- C8H3ClN4S4 [P21/c]: r2SCAN+rVV10 calculated band-gap energy 0.28 eV
- K3CePu2S6 [C2/m]: r2SCAN+rVV10 saturation magnetization 0.39 T